At the RPBE//r2SCAN+rVV10 level, the etch step COF2(g) → COF (on 1 As) + F (on 1 In) (COF2 breaking its C-F bond) on clean InAs(110) surface (1.57 nm² slab cell) (remark: not checked against measurements; a higher saddle may lie on the way; the path starts from an adduct; the saddle covers only a later part of the step) shows a reaction barrier with respect to the adsorbed reactant of 0.79 eV, a transition-state energy vs. reactants at infinite separation of 0.85 eV and an overall barrier (largest rise from any state to a later one) of 0.85 eV.
At the r2SCAN molecular dynamics level, the recoil ejection of Ti from the surface of clean rutile TiO2(110) surface (Ti atom 1.44 Å below the topmost atom, with 5 Ti-O bonds to the surface, recoil along the outward surface normal, 1.15 nm² cell, 0 K) (remark: not checked against measurements; the free atom's calculated spin isn't the real one's) shows an outward E_kin of Ti after escape (estimate for 27.24 eV recoil) of 0.84 eV and an outward E_kin of Ti after escape (estimate for 29.53 eV recoil) of 3.88 eV.